{"formula": "Ibam silicon diselenide (110)/Pm-3m lanthanum aluminate (110) heterointerface", "xc": "r²SCAN+rVV10 with HSE06 band edges", "valence band lineup (SiSe2 measured from LaAlO3) [eV]": 0.694, "conduction band lineup (SiSe2 measured from LaAlO3) [eV]": -1.52}
{"formula": "P6/mmm zirconium diboride (10-11) on a R-3m Bi4Te3(10-11) substrate", "xc": "r²SCAN+rVV10", "shortest interatomic distance across the interface [Å]": 2.25, "dipole potential step across the interface [eV]": -0.405}
{"formula": "P4/mmm CoPt(101) on a P212121 germanium difluoride (101) substrate", "xc": "r²SCAN+rVV10 with HSE06 band edges", "remark": "this method failed a lab check: a barrier's change between two metals on one substrate", "n-type Schottky barrier height [eV]": 2.33, "p-type Schottky barrier height [eV]": 2.81}
{"formula": "WTe2 on BiITe", "xc": "HSE06 with r²SCAN's spin-orbit shift", "remark": "unreliable, as it has next to no gap", "calculated bandgap of BiITe [eV]": 1.17, "calculated bandgap of WTe2 [eV]": 1.14}
{"formula": "antimony(0001)/gallium oxide (100) (β-gallia structure)", "xc": "r²SCAN+rVV10", "remark": "this method failed a lab check: a work of adhesion's change between two substrates", "separation work [J m-2]": 0.320, "work of adhesion W_ad (at most 2γ_metal) [J m-2]": 0.320, "contact angle θ [degrees]": 86.3}
{"formula": "GaP/Al0.4375Ga0.5625As0.125P0.875 on Al0.5Ga0.5P(001)", "xc": "HSE06 + spin-orbit coupling", "conduction band lineup (Al0.4375Ga0.5625As0.125P0.875 measured from GaP) [eV]": -0.219, "valence band lineup (GaP measured from Al0.4375Ga0.5625As0.125P0.875) [eV]": 0.158, "calculated bandgap of GaP [eV]": 2.18, "calculated bandgap of Al0.4375Ga0.5625As0.125P0.875 [eV]": 2.12}
{"formula": "P3121 aluminum phosphate (10-10)/P42/mnm magnesium bismuthate (101) heterointerface", "xc": "r²SCAN+rVV10 with HSE06 band edges", "valence band lineup (AlPO4 measured from Bi2MgO6) [eV]": -2.47, "conduction band lineup (AlPO4 measured from Bi2MgO6) [eV]": 4.30}
{"formula": "R-3m MgAl2Se4(0001) on an I41/a niobium dioxide (101) substrate", "xc": "r²SCAN+rVV10", "ideal work of separation (W_sep) [J m-2]": 0.299, "shortest interatomic distance across the interface [Å]": 2.90, "dipole potential step across the interface [eV]": -0.433}
{"formula": "Im-3m tungsten(110) on a P4/nmm BaHfN2(001) substrate", "xc": "r²SCAN+rVV10", "shortest interatomic distance across the interface [Å]": 3.45, "dipole potential step across the interface [eV]": 2.75}
{"formula": "P6/mmm tantalum diboride (10-11) on a P63mc cadmium selenide (10-10) substrate, coincidence cell 3", "xc": "r²SCAN+rVV10 with HSE06 band edges", "remark": "this method failed a lab check: a barrier's change between two metals on one substrate", "n-type Schottky barrier height [eV]": -0.0593, "p-type Schottky barrier height [eV]": 1.52}
{"formula": "P21/c LaTaO4(100) on F-43m GaP(110)", "xc": "r²SCAN+rVV10 with HSE06 band edges", "valence band lineup (LaTaO4 measured from GaP) [eV]": -3.03, "conduction band lineup (LaTaO4 measured from GaP) [eV]": -0.246}
{"formula": "P6/mmm YSi2(10-10) on P21/c La2SiO5(10-1)", "xc": "r²SCAN+rVV10", "remark": "this method failed a lab check: work of separation", "ideal work of separation (W_sep) [J m-2]": 0.808}
{"formula": "Cmcm SnSe(010) on P63/mmc SrIn2P2(0001), fit 2", "xc": "r²SCAN+rVV10 with HSE06 band edges", "valence band lineup (SnSe measured from SrIn2P2) [eV]": -0.317, "conduction band lineup (SnSe measured from SrIn2P2) [eV]": -0.830}
{"formula": "R-3 bismuth triiodide (01-12)/F-43m indium phosphide (111)B heterointerface", "xc": "r²SCAN+rVV10 with HSE06 band edges", "valence band lineup (BiI3 measured from InP) [eV]": -0.985, "conduction band lineup (BiI3 measured from InP) [eV]": -0.366}
{"formula": "Pm-3m VTc(100) on C2/m As2Te3(001)", "xc": "r²SCAN+rVV10 with HSE06 band edges", "remark": "this method failed a lab check: a barrier's change between two metals on one substrate", "n-type Schottky barrier height [eV]": 0.148, "p-type Schottky barrier height [eV]": 0.518}
{"formula": "P6/mmm CoSn(0001) on a R-3m yttrium oxyfluoride (0001) substrate, coincidence cell 2", "xc": "r²SCAN+rVV10 with HSE06 band edges", "remark": "this method failed a lab check: a barrier's change between two metals on one substrate", "n-type Schottky barrier height [eV]": 3.33, "p-type Schottky barrier height [eV]": 3.33}
{"formula": "Bi2Se3 on ZrNCl", "xc": "r²SCAN+rVV10", "E_bind [meV/Å^2]": 12.2, "interlayer distance [Å]": 3.38, "interlayer dipole step [eV]": 0.0582}
{"formula": "copper(111)/zinc metatitanate (10−14) (ilmenite structure)", "xc": "r²SCAN+rVV10", "interfacial distance [Å]": 1.48}
{"formula": "P-62m Pd2Si(0001) on R-3m Bi2Te3(0001)", "xc": "r²SCAN+rVV10", "remark": "this method failed a lab check: work of separation", "ideal work of separation (W_sep) [J m-2]": 0.886}
{"formula": "MoS2 on In2Se3-tet", "xc": "r²SCAN+rVV10", "E_bind [meV/Å^2]": 14.6, "interlayer distance [Å]": 3.45, "interlayer dipole step [eV]": 0.0379}
{"formula": "P63/mmc MoS2(0001) on Fm-3m Mg2Sn(111)", "xc": "r²SCAN+rVV10 with HSE06 band edges", "valence band lineup (MoS2 measured from Mg2Sn) [eV]": -1.37, "conduction band lineup (MoS2 measured from Mg2Sn) [eV]": 0.0381}
{"formula": "Im-3m lithium(100) on a P6/mmm LaZn5(10-10) substrate, coincidence cell 3", "xc": "r²SCAN+rVV10", "ideal work of separation (W_sep) [J m-2]": 1.71, "shortest interatomic distance across the interface [Å]": 2.53, "contact potential difference [eV]": -1.09}
{"formula": "ZnBe2S3", "sg": "Fdd2", "xc": "r2SCAN meta-GGA", "ρ [g cm⁻³]": 3.11, "energy relative to the most stable decomposition products [meV atom⁻¹]": 19, "cohesive energy E_c [eV per atom]": 4.11}
{"formula": "Pnnm PtGe2(110) on P4/nmm LaCuOSe(100)", "xc": "r²SCAN+rVV10 with HSE06 band edges", "remark": "this method failed a lab check: a barrier's change between two metals on one substrate", "n-type Schottky barrier height [eV]": 1.56, "p-type Schottky barrier height [eV]": 1.07}
{"formula": "Pnnm copper diselenide (010) on a Fm-3m calcium fluoride (111) substrate", "xc": "r²SCAN+rVV10 with HSE06 band edges", "remark": "this method failed a lab check: a barrier's change between two metals on one substrate", "n-type Schottky barrier height [eV]": 4.98, "p-type Schottky barrier height [eV]": 4.52}
{"formula": "P63/mmc PtSn(10-10) on a P4/mbm yttrium tetraboride (100) substrate", "xc": "r²SCAN+rVV10", "ideal work of separation (W_sep) [J m-2]": 2.05, "shortest interatomic distance across the interface [Å]": 2.19, "contact potential difference [eV]": 0.815}
{"formula": "Fm-3m neodymium monotelluride (100) on a P63/mmc magnesium(10-10) substrate", "xc": "r²SCAN+rVV10", "ideal work of separation (W_sep) [J m-2]": 0.801, "shortest interatomic distance across the interface [Å]": 3.22, "contact potential difference [eV]": -0.484}
{"formula": "R3m BaTiO3(11-20) on Fm-3m Cs2PtCl6(110)", "xc": "r²SCAN+rVV10", "ideal work of separation (W_sep) [J m-2]": 0.273, "shortest interatomic distance across the interface [Å]": 2.82, "dipole potential step across the interface [eV]": 0.220}
{"formula": "P-31m calcium metaantimonate (10-12) on a P42/nmc zirconia(001) substrate", "xc": "r²SCAN+rVV10", "ideal work of separation (W_sep) [J m-2]": 1.39, "shortest interatomic distance across the interface [Å]": 2.04, "dipole potential step across the interface [eV]": 0.360}
{"formula": "lithium(110)/calcium fluoride (111) (fluorite structure)", "xc": "r²SCAN+rVV10 with HSE06 band edges", "n-type Schottky barrier height [eV]": 1.78}
{"formula": "Pm-3m nickel monoaluminide (111) on a Cccm SrGa2Te4(010) substrate", "xc": "r²SCAN+rVV10 with HSE06 band edges", "remark": "this method failed a lab check: a barrier's change between two metals on one substrate", "n-type Schottky barrier height [eV]": -0.0332, "p-type Schottky barrier height [eV]": 0.880}
{"formula": "Im-3m sodium(111) on a Pm-3m YPt3(111) substrate", "xc": "r²SCAN+rVV10", "ideal work of separation (W_sep) [J m-2]": 1.77, "shortest interatomic distance across the interface [Å]": 2.86, "contact potential difference [eV]": -1.77}